First-principles data

| crystal | functional | remark | result |
|---|---|---|---|
| Nb-for-N substitution in a suspended h-BN monolayer | rev-vdW-DF2 | the same atoms are lower as another defect; depends on the cell's size; not checked against measurements | formation energy when neutral (from bcc Nb and N2 gas) 10.69 eV |
| substitutional OH at the Te site in a freestanding GaTe monolayer | HSE06 hybrid DFT | not checked against measurements | formation energy when neutral (from O2 gas, H2 gas and solid Te) -0.67 eV |
| single Al atom adsorbed on a free-standing β-arsenene monolayer | r2SCAN+rVV10 | depends on the cell's size; not checked against measurements | formation energy of the neutral defect relative to bulk fcc Al 2.05 eV |